DFT results

When Ag2In4BiSbTe4 (space group C222, orthorhombic) is calculated with DFT (LDA) (remark: doubtful: it includes the strain energy of another functional's geometry), the mixing energy relative to AgIn2SbTe2 and AgIn2BiTe2 in the I-4m2 structure is 0.812 meV atom⁻¹.